Simulation summary

RPBE ΔSCF on r²SCAN+rVV10 geometries predicts that a Ga atom (in C4H10Ga; bonded to 2 C, and to 4 Mo of the surface) of reacted GaEt3 (split into C4H10Ga (on Mo) and C2H5 (on Mo)) on uncovered (110) face of molybdenum (adsorbed at a surface density of 0.89 × 10¹⁴ per cm²) (remark: its lab check passed, but had no case like this; its calibration, in a metal, may not carry over; other products may be lower) has a Ga 2p3/2 binding energy (referenced to the Fermi level, calibrated to one measured line) of 1116.02 eV.

r²SCAN ΔSCF on r²SCAN+rVV10 geometries gives a surface Ga atom (bonded to 3 As, and to C of the adsorbate; 0.1 Å below the adsorbate-free surface's top heavy atom) beside reacted InMe3 (split into C2H6In (on As) and CH3 (on Ga)) on bare GaAs (110) substrate (adsorbed at a surface density of 0.74 × 10¹⁴ per cm²) (remark: its lab check passed, but had no case like this; its calibration, in a metal, may not carry over; other products may be lower) a binding energy E_b of the gallium 2p3/2 level with respect to the vacuum level of the surface without adsorbates (calibrated to one measured line) of 1121.40 eV.

PBEsol ΔSCF on r²SCAN+rVV10 geometries gives a surface Ga atom (bonded to 4 O; 2.5 Å below the surface's top heavy atom) of clean amorphous InGaZnO₄ surface (remark: its lab check passed, but had no case like this; one small patch, and a learned potential made the glass; its calibration, in a metal, may not carry over) a Ga 2p3/2 XPS binding energy on the vacuum scale with single-line experimental calibration of 1122.51 eV.

r²SCAN ΔSCF on r²SCAN+rVV10 geometries gives a Ga atom (in Cl2Ga; bonded to 2 Cl, and to 2 Ir of the surface) of reacted GaCl3 (split into Cl2Ga (on Ir) and Cl (on Ir)) on bare Ir(111) (coverage 0.98 per nm²) (remark: its lab check passed, but had no case like this; its calibration, in a metal, may not carry over; other products may be lower) a Ga 2p3/2 binding energy (referenced to the Fermi level, calibrated to one measured line) of 1116.51 eV.

PBEsol ΔSCF on r²SCAN+rVV10 geometries predicts that a Ga atom (bonded to 3 C, and to N of the surface) of intact adsorbed GaEt3 on bare TiN (100) substrate (adsorbed at a surface density of 0.86 × 10¹⁴ per cm²) (remark: its lab check passed, but had no case like this; its calibration, in a metal, may not carry over; the hole is probably overscreened in this small cell) has a Ga 2p3/2 binding energy (referenced to the Fermi level, calibrated to one measured line) of 1117.09 eV.

HSE06 ΔSCF on r²SCAN+rVV10 geometries gives pristine β-Ga₂O₃(010) (remark: its lab check passed, but had no case like this; the surface is metastable, as it has a lower form; its calibration, in a metal, may not carry over) a Ga 2p3/2 binding energy (interior line, about 4 Å deep, referenced to the vacuum level, calibrated to one measured line) of 1123.21 eV.

r²SCAN ΔSCF on r²SCAN+rVV10 geometries predicts that a surface Ga atom (bonded to 3 N, and to N of the adsorbate; 0.1 Å below the adsorbate-free surface's top heavy atom) beside reacted SiMe3(NMe2) (split into C4H12NSi (on Ga and N) and CH3 (on Ga)) on bare GaN(10-10) (coverage 1.01 per nm²) (remark: its lab check passed, but had no case like this; its calibration, in a metal, may not carry over; other products may be lower) has a binding energy E_b of the gallium 2p3/2 level with respect to the vacuum level of the surface without adsorbates (calibrated to one measured line) of 1121.74 eV.

HSE06 ΔSCF on r²SCAN+rVV10 geometries predicts that a Ga atom (bonded to H and 3 Cl) of intact adsorbed GaCl3 on H/Si(100)-(2×1) (1 ML, one H per dimer atom) (adsorbed at a surface density of 0.85 × 10¹⁴ per cm²) (remark: its lab check passed, but had no case like this; its calibration, in a metal, may not carry over; at best metastable, as a reacted form is lower) has a binding energy E_b of the gallium 2p3/2 level with respect to the vacuum level of the surface without adsorbates (calibrated to one measured line) of 1123.40 eV.

RPBE ΔSCF on r²SCAN+rVV10 geometries gives a Ga atom (bonded to O and 2 C) of gaseous isopropoxodimethylgallium (GaMe2(OiPr)) (isolated molecule) (remark: its lab check passed, but lacked some of these elements; its calibration, in a metal, may not carry over) a Ga 2p3/2 XPS binding energy on the vacuum scale with single-line experimental calibration of 1123.12 eV.

PBEsol ΔSCF on r²SCAN+rVV10 geometries predicts that a Ga atom (bonded to 3 C, and to O of the surface) of intact adsorbed GaEt3 on amorphous Al₂O₃ surface at a coverage of 7.2 OH per nm² (adsorbed at a surface density of 0.90 × 10¹⁴ per cm²) (remark: its lab check passed, but had no case like this; one small patch, and a learned potential made the glass; the surface is metastable, as it has a lower form; its calibration, in a metal, may not carry over) has a binding energy E_b of the gallium 2p3/2 level with respect to the vacuum level of the surface without adsorbates (calibrated to one measured line) of 1120.86 eV.

HSE06 ΔSCF on r²SCAN+rVV10 geometries gives a Ga atom (bonded to 3 C, and to O of the surface) of intact adsorbed GaMe3 on silanol-terminated α-quartz SiO₂(0001) slab (geminal SiOH: 9.7 nm⁻²) (adsorbed at a surface density of 0.70 × 10¹⁴ per cm²) (remark: its lab check passed, but had no case like this; its calibration, in a metal, may not carry over) a binding energy E_b of the gallium 2p3/2 level with respect to the vacuum level of the surface without adsorbates (calibrated to one measured line) of 1122.00 eV.

r²SCAN ΔSCF on r²SCAN+rVV10 geometries gives a Ga atom (in ClGa; bonded to Cl, and to 3 Ru of the surface) of reacted GaCl3 (split into ClGa (on Ru) and 2 × Cl (on Ru)) on Ru(0001)-(2×2) with 0.25 ML of O in hcp sites (adsorbed at a surface density of 0.99 × 10¹⁴ per cm²) (remark: its lab check passed, but had no case like this; its calibration, in a metal, may not carry over; other products may be lower) a Ga 2p3/2 binding energy (referenced to the Fermi level, calibrated to one measured line) of 1116.72 eV.